{"compound": "O monovacancy close to the am-SiO2/beta-Ga2O3(010) heterointerface", "system": "3.7 Å into the β-Ga2O3 from interface 1, at a site bonded to 3 Ga, Fermi level at the VBM of β-Ga2O3, against O2 molecules", "method": "DFT (r2SCAN)", "remark": "one site in one model; not checked against measurements", "ΔEf, charge state +2 [eV]": 0.59, "ΔEf, charge state +1 [eV]": 2.91, "ΔEf, charge state 0 [eV]": 4.85}
{"compound": "Si2H6(ads) → SiH3SiH2(ads) + H(ads) on WSi2(112) (tetragonal, Si termination, Cl precoverage 8.0 nm⁻²)", "system": "1.24 nm² cell", "method": "r²SCAN+rVV10//rev-vdW-DF2", "remark": "the same calculation in rev-vdW-DF2 missed its lab check on clean surfaces' barriers; the surface itself rearranges; the layer rearranges into a lower form than its reference; the layer rearranges into a higher form than its reference, and a lower one may exist; the layer has a lower arrangement that the search missed; the saddle has no imaginary mode on a rigid slab; may include a further rebuilding of the surface", "activation energy of the reverse reaction from the separately adsorbed products [eV]": 0.13}
{"compound": "amorphous oxide of In and Ga in the atomic ratio 1:1", "system": "O atom (bonded to 1 In and 2 Ga; 3.07 Å from the defect) (the lower in coupling of 2 such) at interstitial H (charge -1; as H on metal; nearest metals Ga at 1.5 Å, In at 2.3 Å, Ga at 3.2 Å, In at 3.3 Å and Ga at 3.3 Å)", "method": "DFT (r2SCAN)", "remark": "such values missed their lab check; a learned potential made the glass; usually not the lowest form at this charge", "nuclear quadrupole coupling constant C_Q of ¹⁷O [MHz]": 4.69, "quadrupolar asymmetry parameter ηQ": 0.17}
{"compound": "IGZO", "system": "O primary knock-on atom (PKA), layered, Ga/Zn-ordered structure, axes b < a < c, bonded to 1 Ga and 3 In, 182-atom cell at 0 K, kicked about 3° off [-100], 28° from pointing at a bonded neighbour, on a line that passes 1.1 Å from the In atom 2.0 Å ahead, one trajectory after a recoil of 22.6 eV", "method": "RPBE on r²SCAN geometries", "remark": "not checked against measurements; may depend on the k-points and the cell's size", "stored energy of the relaxed damage [eV]": 5.32}